According to DFT-PBEsol, a neutral F vacancy (site 2 of 2) in hexagonal RbMgF3 [P63/mmc] (30-atom cell) (remark: doubtful) has a net magnetic moment of the simulation cell (spin only) of 0.125 Bohr magnetons and a maximum site-projected spin moment of 0.004 Bohr magnetons.

According to DFT (LDA), a slab cut parallel to the (110) plane of cerium monotelluride (CeTe) (≈8 Å thick, Ce → Bi substitution at the outermost Ce sites) has a total magnetic moment per atom of 0.1 μ_B/atom.